We ran HSE06 on r2SCAN geometries on a Ga atom (bonded to 5 O; 2.72 Å from the defect) at interstitial H (charge +1; as a hydroxyl; nearest metals In at 2.4 Å, In at 2.4 Å, In at 2.7 Å, Ga at 2.7 Å and Ga at 2.9 Å) in amorphous indium gallium oxide with an atomic In:Ga ratio of 2:1 (remark: such values missed their lab check; a learned potential made the glass) and found that its ⁷¹Ga quadrupolar coupling constant C_Q is 8.7 MHz.